{"compound": "Ba2NH", "space_group": "P-3m1", "system": "(11-20) face, 5.8 Å film", "method": "LDA", "EA [eV]": 1.62}
{"compound": "RbScS2", "system": "(11-20) film, about 10 Å thick, with Cs for the outermost Rb", "method": "PBEsol", "EA [eV]": 2.41}
{"compound": "CaMnF6", "space_group": "C2/m", "system": "(010) face, 8.6 Å film", "method": "r²SCAN+rVV10", "EA [eV]": 6.11}
{"compound": "Fr2RbLuF6", "space_group": "Fm-3m", "system": "(110) surface, 10.2 Å film", "method": "HSE06", "EA [eV]": 1.62}
{"compound": "Cd2Zn3S2Se3", "space_group": "R3m", "system": "(11-20) face, 4.0 Å film", "method": "HSE06", "EA [eV]": 3.28}
{"compound": "Rb3TaSe2Po2", "space_group": "Fmm2", "system": "(110) face, 8.5 Å film", "method": "HSE06", "EA [eV]": 2.81}
{"compound": "Ga3Al2PSb4", "space_group": "R3m", "system": "(11-20) surface, 4.2 Å film", "method": "HSE06", "EA [eV]": 3.59}
{"compound": "LiCl2", "space_group": "P-1", "system": "(100) face, 10.5 Å film", "method": "BLYP+D3", "EA [eV]": 4.08}
{"compound": "PbI2", "system": "Sn incorporated on the Pb sublattice in a sheet, 1 in 12", "method": "r2SCAN", "EA [eV]": 3.76}
{"compound": "CsAlTe2", "space_group": "I4/mcm", "system": "(100) surface, 13.5 Å film", "method": "HSE06", "EA [eV]": 2.74}
{"compound": "Pt3NiO8", "space_group": "R-3m", "system": "free-standing 2D crystal, 1 layer", "method": "PBEsol", "EA [eV]": 6.39}
{"compound": "Rb5Au3O2", "space_group": "Pbam", "system": "(100) face, 11.0 Å film", "method": "HISS", "EA [eV]": 1.69}
{"compound": "ZrS2I2", "system": "Br incorporated on the I sublattice in a sheet, 1 in 12", "method": "HLE17", "EA [eV]": 5.97}
{"compound": "Ge3Se4", "space_group": "C2/m", "system": "(010) face, 7.4 Å film", "method": "PBEsol+D3(BJ)", "EA [eV]": 4.61}
{"compound": "CaPb2Te3", "space_group": "P-3m1", "system": "(10-10) face, 11.8 Å film", "method": "HSE06", "EA [eV]": 3.84}
{"compound": "PbMn2I6", "space_group": "C2/m", "system": "free-standing 2D crystal, 1 layer", "method": "r²SCAN+rVV10", "EA [eV]": 3.71}
{"compound": "Zn6S5Te", "space_group": "C2", "system": "(100) face, 11.6 Å film", "method": "r²SCAN+D3(BJ)-ATM", "EA [eV]": 3.46}
{"compound": "SbAsO3", "space_group": "P21/c", "system": "free-standing 2D crystal, 1 layer", "method": "LDA", "EA [eV]": 2.25}
{"compound": "Hf3S2Se2Te2", "space_group": "C2", "system": "free-standing 2D crystal, 2 layers", "method": "HSE06+D3", "EA [eV]": 4.84}
{"compound": "Cu2MoSe4", "space_group": "P-42m", "system": "sheet, 2 layers", "method": "r²SCAN+rVV10", "EA [eV]": 4.42}
{"compound": "Ga4Te2SeS", "system": "neutral missing Ga atom (site 5 of 8) in a sheet, 32-atom cell", "method": "TM", "remark": "doubtful", "EA [eV]": 5.28}
{"compound": "YInGaN3", "system": "slab cut parallel to the (100) plane, about 11 Å thick (on the ordered crystal's own axes), with Sb for the outermost N", "method": "r2SCAN", "EA [eV]": 3.99}
{"compound": "Na3ScF6", "space_group": "P21/c", "system": "(001) surface, 16.2 Å film", "method": "HISS", "EA [eV]": 0.73}
{"compound": "BiNbO4", "space_group": "C2/c", "system": "(010) face, 11.2 Å film", "method": "MS1", "EA [eV]": 4.51}
{"compound": "Sr2NiO3Cl", "system": "slab cut parallel to the (100) plane, about 8 Å thick", "method": "HSE06", "remark": "doubtful", "EA [eV]": 4.63}
{"compound": "MgCd4O5", "space_group": "I4/mmm", "system": "(110) surface, 4.6 Å film", "method": "r2SCAN", "EA [eV]": 4.17}
{"compound": "Tl2GeF6", "space_group": "P-3m1", "system": "(11-20) face, 11.6 Å film", "method": "PBEsol", "EA [eV]": 3.04}
{"compound": "Ba4GeBr4", "space_group": "C2/m", "system": "(110) face, 13.5 Å film", "method": "PBEsol", "EA [eV]": 2.24}
{"compound": "Sn2STe", "space_group": "Pmc21", "system": "(010) face, 13.8 Å film", "method": "HISS", "EA [eV]": 4.13}
{"compound": "SbSeCl", "system": "free-standing 2D crystal", "method": "rVV10", "remark": "doubtful", "EA [eV]": 4.68}
{"compound": "Mg2Zn3S4Se", "space_group": "Imm2", "system": "(100) surface, 7.8 Å film", "method": "r2SCAN", "EA [eV]": 3.24}
{"compound": "InGaSeTe", "space_group": "P3m1", "system": "sheet, 2 layers", "method": "r²SCAN+D3(BJ)", "remark": "doubtful", "EA [eV]": 4.93}